{"formula": "tetragonal PbCdHgSn2S5", "sg": "I4mm", "xc": "DFT-PBEsol", "remark": "doubtful: the cell and its end members may not have kept one structure", "excess enthalpy over a mechanical mixture of I4/mmm PbCd2Sn2S5 and I4/mmm PbHg2Sn2S5 [meV per atom]": 1.127}